Computed values

Task: estimate the DFT (r2SCAN) result for polar orthorhombic (Pca21) HfO2 with La on 6.25% of the cation sites and compensating vacancies on 1.56% of the O sites ((001) film at 0% biaxial strain, one quasi-random Hf30La2O63 cell) (remark: not checked against measurements).
Answer: lattice constant a 5.281 Å, lattice constant b 5.057 Å and lattice constant c 5.107 Å

Q: What does r²SCAN+rVV10 give for layered hexagonal phase of AlN containing lithium at 8.33% and silicon at 16.7% of the cation sites, constrained to stay flat (stress-free, one quasi-random Al36Si8Li4N48 cell) (remark: not checked against measurements)?
A: The lattice constant a is 3.275 Å and the lattice constant c is 4.088 Å.

Q: What does DFT (LDA) give for wurtzite AlN:Mg,Hf (25 cation% Mg, 25 cation% Hf, substituted only in every second basal plane) (stress-free, Al24Mg12Hf12N48 cell) (remark: not checked against measurements)?
A: The lattice constant a is 3.274 Å.

Task: estimate the DFT (PBEsol) result for layered hexagonal phase of Al0.75Sc0.25N containing magnesium at 4.17% and hafnium at 4.17% of the cation sites, constrained to stay flat (stress-free, one quasi-random Al32Sc12Hf2Mg2N48 cell) (remark: not checked against measurements).
Answer: lattice constant a 3.431 Å and lattice constant c 4.274 Å

Q: What does DFT (r2SCAN) give for sphalerite-type AlN with Sr and Sn occupying 8.33% and 8.33% of the cation sublattice, respectively (stress-free, one quasi-random Al40Sr4Sn4N48 cell) (remark: not checked against measurements)?
A: The lattice constant a is 4.508 Å.

Task: estimate the DFT (LDA) result for (Si, C)-codoped rock-salt Al0.67Sc0.33N with 8.33% of the cations replaced by Si and 8.33% of the anions by C (stress-free, one quasi-random Al28Sc16Si4C4N44 cell) (remark: not checked against measurements).
Answer: lattice constant a 4.189 Å

Q: What does DFT (LDA) give for sphalerite-type AlN with Be and Sn occupying 4.17% and 4.17% of the cation sublattice, respectively (stress-free, one quasi-random Al44Be2Sn2N48 cell) (remark: not checked against measurements)?
A: The lattice constant a is 4.351 Å.

Task: estimate the r²SCAN+rVV10 result for perovskite CaTiO3 with 1 Zn for Ti and 2 La for Ca in 8 formula units (lowest arrangement found, stress-free, space group P1, pseudocubic axes a ≤ b ≤ c) (remark: not checked against measurements).
Answer: lattice constant a 3.840 Å, lattice constant b 3.851 Å, lattice constant c 3.862 Å and volume per formula unit 57.10 Å³

Q: What does hybrid DFT (HSE06) give for polar orthorhombic (Pca21) Hf0.5Zr0.5O2 with Tb on 6.25% of the cation sites and compensating vacancies on 1.56% of the O sites (stress-free, one quasi-random Hf15Zr15Tb2O63 cell) (remark: not checked against measurements)?
A: The lattice constant a is 5.273 Å, the lattice constant b is 5.064 Å and the lattice constant c is 5.103 Å.

Q: What does DFT (PBEsol) give for rutile-type TiO2 with 1 Sr and 2 Ta substituted on the Ti sublattice per 16-formula-unit cell (lowest arrangement found, stress-free, space group P1, the ideal rutile cell's axes a ≤ b) (remark: not checked against measurements; the rutile cell can't hold a distortion that may lower it)?
A: The lattice constant a is 4.657 Å, the lattice constant b is 4.661 Å, the lattice constant c is 3.017 Å, the volume per formula unit is 32.74 Å³ and the largest deviation of a cell angle from 90° is 0.8 degrees.

Task: estimate the DFT (LDA) result for layered hexagonal (held flat) ZnO with Li on 16.7% of the cation sites and Sc on 16.7% of the cation sites (stress-free, one quasi-random Zn32Li8Sc8O48 cell) (remark: not checked against measurements).
Answer: lattice constant a 3.413 Å and lattice constant c 4.349 Å

Task: estimate the r²SCAN+rVV10 result for rock salt AlN with Ga on 8.33% of the cation sites and Gd on 8.33% of the cation sites (stress-free, one quasi-random Al40Ga4Gd4N48 cell) (remark: not checked against measurements).
Answer: lattice constant a 4.163 Å

Task: estimate the DFT (PBEsol) result for (Na, Nb) co-substituted perovskite BaTiO3 (4 Na on Ba sites and 4 Nb on Ti sites per 8 formula units) (one quasi-random cell, stress-free, space group Cc, pseudocubic axes a ≤ b ≤ c) (remark: not checked against measurements).
Answer: lattice constant a 3.956 Å, lattice constant b 3.987 Å, lattice constant c 3.987 Å, volume per formula unit 62.88 Å³, mean bond angle at the anions that join octahedra 172.3 degrees and largest deviation of a cell angle from 90° 0.3 degrees

Task: estimate the DFT (LDA) result for the polar Pca2₁ phase of ZrO2 with 6.25 cat.% Y and 3.12 cat.% W (stress-free, one quasi-random Zr29Y2WO64 cell) (remark: not checked against measurements).
Answer: lattice constant a 5.221 Å, lattice constant b 5.028 Å and lattice constant c 5.043 Å

Task: estimate the r²SCAN+rVV10 result for Ga-substituted rutile TiO2 (8-f.u. supercell, 2 Ga_Ti, 1 oxygen vacancy) (lowest arrangement found, (101) film clamped to the lattice of SnO2, space group P1, the ideal rutile cell's axes) (remark: not checked against measurements; for one orientation of the dopants; the film keeps a shear from its dopants' order).
Answer: lattice constant a 4.711 Å, lattice constant b 4.748 Å and lattice constant c 2.955 Å

Task: estimate the DFT (LDA) result for polar orthorhombic (Pca21) Hf0.25Zr0.75O2 with La on 6.25% of the cation sites and compensating vacancies on 1.56% of the O sites (stress-free, one quasi-random Zr23Hf7La2O63 cell) (remark: not checked against measurements).
Answer: lattice constant a 5.233 Å, lattice constant b 5.032 Å and lattice constant c 5.067 Å

Q: What does r²SCAN+rVV10 give for (Na, Nb) co-substituted perovskite SrTiO3 (2 Na on Sr sites and 2 Nb on Ti sites per 8 formula units) (one quasi-random cell, stress-free, space group P1, pseudocubic axes a ≤ b ≤ c) (remark: not checked against measurements; functionals give different space groups)?
A: The lattice constant a is 3.903 Å, the lattice constant b is 3.905 Å, the lattice constant c is 3.912 Å, the volume per formula unit is 59.62 Å³, the mean bond angle at the anions that join octahedra is 167.3 degrees and the largest deviation of a cell angle from 90° is 0.1 degrees.

Task: estimate the DFT (PBEsol) result for Dy-doped layered hexagonal AlN (25% of cation sites, layers held flat) (stress-free, one quasi-random Al36Dy12N48 cell) (remark: not checked against measurements).
Answer: lattice constant a 3.463 Å and lattice constant c 4.466 Å

Q: What does DFT (PBEsol) give for layered hexagonal (held flat) GaN with Be on 8.33% of the cation sites and Zr on 8.33% of the cation sites (stress-free, one quasi-random Ga40Be4Zr4N48 cell) (remark: not checked against measurements)?
A: The lattice constant a is 3.303 Å and the lattice constant c is 4.762 Å.

Task: estimate the DFT (PBEsol) result for perovskite CaTiO3 with 1 Ba for Ca and 1 Zr for Ti in 8 formula units (one quasi-random cell, stress-free, space group P1, pseudocubic axes a ≤ b ≤ c) (remark: not checked against measurements).
Answer: lattice constant a 3.840 Å, lattice constant b 3.888 Å, lattice constant c 3.890 Å and volume per formula unit 58.08 Å³

Q: What does DFT (r2SCAN) give for rock salt AlN with Be on 16.7% of the cation sites and Si on 16.7% of the cation sites (stress-free, one quasi-random Al32Be8Si8N48 cell) (remark: not checked against measurements)?
A: The lattice constant a is 3.983 Å.

Q: What does DFT (PBEsol) give for the RP-type layered perovskite Sr4Hf3O10 ((001) film at +2% biaxial strain, space group P21/c, the ideal Ruddlesden-Popper cell's axes a ≤ b) (remark: not checked against measurements; the Ruddlesden-Popper cell can't hold tilts that may lower it)?
A: The lattice constant a is 4.160 Å, the lattice constant b is 4.160 Å, the lattice constant c is 28.471 Å, the volume per formula unit is 246.41 Å³, the mean bond angle at the anions that join octahedra is 159.3 degrees and the largest deviation of a cell angle from 90° is 0.3 degrees.

Task: estimate the DFT (r2SCAN) result for sphalerite-type AlN with Zn and Mo occupying 25% and 8.33% of the cation sublattice, respectively (stress-free, one quasi-random Al32Zn12Mo4N48 cell) (remark: not checked against measurements).
Answer: lattice constant a 4.457 Å

Q: What does DFT (PBEsol) give for Ca-doped layered hexagonal ZnS (4.17% of cation sites, layers held flat) (stress-free, one quasi-random Zn46Ca2S48 cell) (remark: not checked against measurements)?
A: The lattice constant a is 3.967 Å and the lattice constant c is 5.715 Å.